DFT results

When VMnF6 in P-1 is calculated with r²SCAN+U, the mean Mn Bader volume is 9.6 Å^3, the mean V Bader volume is 6.5 Å^3 and the mean F Bader volume is 14.8 Å^3.

When C12H10CuIN6 in P-1 is calculated with r²SCAN+rVV10, the atomic volume is 10 A^3/atom.

We ran HSE06 on C16H11BrCl2O2 in P-1 and found that its calculated Eg is 3.0 eV.

When InPtMg2Ba in I4mm is calculated with r2SCAN, the K0 is 47 GPa.

We ran r²SCAN+SOC on γ-P3N5 in Imm2 and found that its valence-band spin splitting is 2 meV and its energy separation of the spin-split conduction bands is 1 meV.

When Mg3TiO8B2 in Pmc21 is calculated with r2SCAN, the mean Mg Bader volume is 4.6 Å^3, the mean Ti Bader volume is 7.1 Å^3, the mean B Bader volume is 1.5 Å^3 and the mean O Bader volume is 13.9 Å^3.

When ordered PtGe0.5Si0.5 in P21/m is calculated with r2SCAN, the mean Pt Bader volume is 19.5 Å^3, the mean Ge Bader volume is 13.8 Å^3 and the mean Si Bader volume is 10.2 Å^3.

We ran HSE06 on NiZnCs2F6 in R-3m and found that its calculated Eg^dir is 6.23 eV.

When Ga4Pd4Zr3 in Immm is calculated with r2SCAN, the Ga 4p orbital occupancy per atom is 2.3 and the Ga 4p-band center vs. EF (occupied states) is -3.24 eV.

We ran r2SCAN on InLaSrO4 in Pca21 and found that its DOS effective mass md* of the conduction band is 0.45 m_e, its CB effective density of states at 300 K is 7.5e+18 cm^-3, its energy separation to the next conduction band is 0.52 eV, its effective hole mass is 1.3 m_e, its mh* (DOS) is 2.7 m_e and its hole effective density of states (Nv) at 300 K is 1.1e+20 cm^-3.

We ran r2SCAN on MgCuAs2 in Fmmm and found that its lightness (L*) is 67, its color coordinate a* is 2, its b* is 1 and its colour coordinate C* (CIELAB) is 2.

We ran r2SCAN on Ga4Mg in Imma and found that its lightness (L*) is 95, its color coordinate a* is 0.00, its b* is -1 and its colour coordinate C* (CIELAB) is 1.